First-principles data

r2SCAN molecular dynamics run on fluorinated monoclinic HfO2(-111), with 18.3 F per nm², one impact of a neutral 25 eV Ne atom, incident along the normal, aimed at a point 0.1 Å from the highest Hf atom, on a line that passes 0.54 Å from F 1.8 Å above the top and 0.10 Å from Hf at the top, slab at 0 K (remark: not checked against measurements; one trajectory, not a mean) finished: outgoing kinetic energy of the scattered neon projectile = 4.60 eV, fraction of incident energy retained by the reflected Ne = 18.4 %, polar emission angle of reflected neon, measured from the target normal = 59 °, total scattering angle of reflected Ne with respect to the incident beam direction = 121 °